First-principles data

Q: What does HISS give for V_O+2H near the interface of a-SiO2 on a-InGaZnO4 (model 2) (in the amorphous SiO2, 0.4 Å away from interface 1) (remark: one site in one model; includes a wider rearrangement of the stack; an unsure charge correction; not checked against measurements)?
A: The Eb relative to 2 free H atoms (positive if bound), at fixed charge q = +2 is 7.04 eV.

Q: What does r²SCAN give for an O vacancy with added 2 H near the interface of SiO2 on the polar faces of 4H-SiC (2.6 Å into the amorphous SiO2 from interface 1, the Si face, (0001), of 4H-SiC against SiO2) (remark: one site in one model; the carrier is trapped on other atoms nearby; includes a wider rearrangement of the stack; its rebonding leaves an atom further out short of a bond; not checked against measurements)?
A: The Eb relative to 2 free H atoms (positive if bound), at fixed charge q = +1 is 5.91 eV.

Q: What does r²SCAN give for an O vacancy with added 2 H near the interface of amorphous La2O3 on amorphous SiO2 (1.6 Å into the amorphous SiO2 from interface 1) (remark: one site in one model; a nearby site is lower; a lower state of another sort isn't counted; not checked against measurements)?
A: The Eb relative to 2 free H atoms (positive if bound), at fixed charge q = +1 is 4.62 eV.

Q: What does HSE give for a V_O–2H complex near the HfO2/Si(001) interface (1.1 Å into the amorphous HfO2 from interface 1, the upper (001) face of silicon against HfO2) (remark: one site in one model; not checked against measurements)?
A: The Eb relative to 2 free H atoms (positive if bound), at fixed charge q = 0 is 4.60 eV, the binding energy w.r.t. 2 gas-phase H atoms (positive when bound), Fermi level at the valence band edge of Si is 6.55 eV, the binding energy relative to 2 free H atoms (positive if bound), Fermi level at mid-gap of Si is 5.43 eV and the binding energy w.r.t. 2 gas-phase H atoms (positive when bound), Fermi level at the conduction band edge of Si is 4.60 eV.

Q: What does HISS give for a regular Si-Si bond with added 2 H near the interface of SiO2 on Si0.75Ge0.25(001) strained to Si (1.6 Å into the Si0.75Ge0.25 from interface 1) (remark: one site in one model; includes a wider rearrangement of the stack; its depth differs with its charge; not checked against measurements)?
A: The Eb relative to 2 free H atoms (positive if bound), at fixed charge q = 0 is 4.45 eV, the binding energy of 2 H atoms with respect to free atoms, positive for bound, Fermi level at the Si0.75Ge0.25 valence-band edge is 4.45 eV, the energy released on binding 2 free H atoms, EF at mid-gap of Si0.75Ge0.25 is 4.45 eV and the binding energy w.r.t. 2 gas-phase H atoms (positive when bound), Fermi level at the conduction band edge of Si0.75Ge0.25 is 4.45 eV.

Task: estimate the HSE result for near-interfacial V_O defect containing 2 added H atoms, a-Al2O3 on a-SiO2 (in the amorphous Al2O3, 5.2 Å away from interface 1) (remark: one site in one model; a nearby site is lower; a lower state of another sort isn't counted; includes a wider rearrangement of the stack; a lower structure may be missing; the passivant doesn't stay bonded at the defect; an unsure charge correction; not checked against measurements).
Answer: Eb relative to 2 free H atoms (positive if bound), EF at the VBM of a-Al2O3 10.62 eV

Task: estimate the r²SCAN result for a regular Si-Si bond with 2 added H atoms near the SiO2/Si0.5Ge0.5(001) interface, Si0.5Ge0.5 strained to Si (located in Si0.5Ge0.5, interface 1 at a distance of 1.6 Å) (remark: one site in one model; the passivant doesn't stay bonded at the defect; the defect moves or rebonds away from this site; its rebonding leaves an atom further out short of a bond; its depth differs with its charge; not checked against measurements).
Answer: Eb relative to 2 free H atoms (positive if bound), at fixed charge q = +1 3.96 eV

Q: What does HSE give for a V_O carrying 2 extra H atoms near the Al2O3/GaN(0001) heterointerface (Al2O3/GaN interface #1 (Ga-polar, (0001)), 1.1 Å on the amorphous Al2O3 side) (remark: one site in one model; not checked against measurements)?
A: The Eb relative to 2 free H atoms (positive if bound), at fixed charge q = 0 is 5.18 eV and the binding energy w.r.t. 2 gas-phase H atoms (positive when bound), Fermi level at the conduction band edge of GaN is 5.18 eV.